Q: What does MACE-MPA-0 (machine-learned potential) give for a neutral Cd vacancy defect (Vac_Cd) (site 4 of 4) in Cd₄Hg₂STe₅ [P3m1] (36-atom cell, chemical potentials of the pure elements)?
A: The formation energy is 1.77 eV.

Q: What does PBE give for Zn replacing Pd (Zn_Pd) in titanium palladium aluminum arsenide TiPdAlAs [Pmn2₁] (with 12.5% zinc)?
A: The lattice constant a is 3.570 Å, the lattice constant b is 5.819 Å, the lattice constant c is 6.608 Å, the mean distance from the doped site to its 10 nearest neighbours is 2.865 Å and the change in volume per atom is 0.380 %.

Q: What does HSE06 give for a neutral Se-on-S antisite in Al2SeS [P-6m2] (32-atom cell)?
A: The calculated widest gap near the Fermi level is 1.845 eV and the calculated gap between filled and empty levels is 1.845 eV.

Q: What does PET-MAD-S 1.6 (machine-learned potential) give for the cadmium zinc selenide CdZn₄Se₅ [I4̄m2]?
A: The formation energy is -0.84 eV/atom.

Task: estimate the PBE result for SnSi₄C₅ [Cm].
Answer: formation energy -0.01 eV/atom

Task: estimate the PBEsol result for Cd₃TeO₆ (cadmium orthotellurate) [P2₁/c].
Answer: calculated widest gap near the Fermi level 0.598 eV and calculated gap between filled and empty levels 0.598 eV

Q: What does LDA give for rutile VO2 [P42/mnm]?
A: The density of states within about 0.2 eV of the Fermi level is 0.780 states/eV per atom.

Task: estimate the MACE-MPA-0 (machine-learned potential) result for a neutral S vacancy defect (Vac_S) (site 3 of 4) in cadmium mercury sulfide Cd₃HgS₄ [P3m1] (32-atom cell, chemical potentials of the pure elements).
Answer: formation energy 2.89 eV

Task: estimate the PBEsol result for a neutral Si antisite on the C site (Si_C) in Si₂CGe [P4̄m2] (32-atom host supercell).
Answer: density of states within about 0.4 eV of the Fermi level 0.181 states/eV per atom

Task: estimate the r²SCAN result for a neutral As-on-P antisite (site 2 of 3) in Ta2Nb2AsP3 [Cm] (24-atom cell).
Answer: mean outward shift of the defect site's first shell of neighbours 0.042 Å and largest shift of a host atom 0.046 Å

Q: What does PBEsol give for the tantalum niobium nitride TaNb₅N₁₀ [Cm]?
A: The volume is 12.6 Å³/atom.

Task: estimate the GFN1-xTB (tight binding) result for Ga4Al2P3SbAs2 [Cm].
Answer: shear modulus (Hill average) 31.95 GPa, Young's modulus (Hill average) 82.24 GPa, highest zone-centre vibration of the computed cell 375.5 cm⁻¹, Poisson's ratio (Hill average) 0.287, Vickers hardness (empirical estimate) 4.825 GPa and longitudinal speed of sound in a polycrystal 5.076 km/s

Q: What does PBE give for the (100) face of SnSi₂Ge₃ [Pmn2₁] (hydrogen-terminated film, 6.2 Å thick)?
A: The ionization energy is 4.75 eV.

Task: estimate the PBE result for Ca₄SiI₂Br₂ [P4̄2m].
Answer: volume 39.5 Å³/atom

Q: What does PBE give for P replacing N (P_N) in TiN (titanium mononitride) (sublattice concentration 1/16) (remark: doubtful: it includes the strain energy of another functional's geometry)?
A: The substitution energy is 3.88 eV.

Q: What does r²SCAN+rVV10 give for an atomically thin sheet of MoPtS₃Se [Pm] (1 monolayer) (remark: doubtful: it includes the strain energy of another functional's geometry)?
A: The formation energy is -0.42 eV/atom.

Task: estimate the PBE result for Sn replacing In (Sn_In) in indium gallium aluminum nitride InGaAl₂N₄ [P4̄2m] (sublattice concentration 1/4).
Answer: substitution energy 1.20 eV

Task: estimate the PBEsol result for a neutral As antisite on the Ga site (As_Ga) (4-fold site) in GaAlNAs [P3m1] (32-atom host supercell).
Answer: density of states within about 0.4 eV of the Fermi level 0.070 states/eV per atom

Task: estimate the rev-vdW-DF2 result for a (010) surface slab of Pd-Au-Sn compound PdAuSn₈ (with a thickness of about 12 Å, orientation given in the ordered crystal's own axes).
Answer: calculated band gap 0.00 eV

Task: estimate the revPBE result for the (112̄0) face of CdZn₃S₂Se₂ [P3m1] (d_slab = 8.0 Å) (remark: doubtful: it includes the strain energy of another functional's geometry).
Answer: surface energy 0.22 J/m2

Task: estimate the PBE result for the (100) face of strontium copper germanide SrCu₂Ge₂ [I4/mmm] (d_slab = 8.4 Å).
Answer: work function 3.91 eV

Q: What does rSCAN give for the (010) face of indium gallium phosphide In₂GaP₃ [Imm2] (d_slab = 6.1 Å)?
A: The electron affinity is 4.41 eV.

Q: What does PET-OMat-S (machine-learned potential) give for a neutral Se vacancy defect (Vac_Se) in PtSeTe [P3m1] (27-atom cell, chemical potentials of the pure elements)?
A: The formation energy is 1.62 eV.

Task: estimate the revPBE result for Sn2CGe [R3m] (remark: doubtful: it includes the strain energy of another functional's geometry).
Answer: formation energy 0.66 eV/atom